- La7CrTi8Sb8O48 (P312): r²SCANh theoretical band gap 3.7 eV
- Tb2PbO (P4/nmm): HSE06 (remark: 4f levels left out) theoretical band gap 0.0 eV
- ZnYCsSe3 (Cmcm): G0W0 with spin-orbit coupling theoretical band gap 3.7 eV; vs experimental value: optical gap 2.41 eV (orthorhombic, (010) face)
- Mg2CdSeS2 (Cmc21): HSE06 theoretical band gap 3.4 eV
- sulvanite-type copper tantalum telluride: HSE06 theoretical band gap 1.7 eV
- Al8SiO14 (Pmc21): HSE06 theoretical band gap 5.1 eV
- monoclinic HfO2 (P21/c): G0W0 with spin-orbit coupling theoretical band gap 6.2 eV; vs experimental value: band gap 5.7 eV (monoclinic)
- CoAsS (Pmn21): r²SCAN+rVV10 theoretical band gap 0.1 eV; vs experimental value: CoAsS (cobaltite, Pca21): band gap 0.5 eV
- Sn2Na (C2/m): HSE06 theoretical band gap 0.1 eV
- GeAs4Te8 (F-43m): HSE06 theoretical band gap 0.2 eV
- La2Sn2O7 (Fd-3m): r²SCAN+rVV10 theoretical band gap 3.6 eV; vs experimental value: optical gap 3.93 eV (cubic, hydrothermal powder, 13 nm crystallites, from absorption edge, UV-vis diffuse reflectance)
- Pb2ZnCdSb4 (I-4): HSE06 theoretical band gap 0.0 eV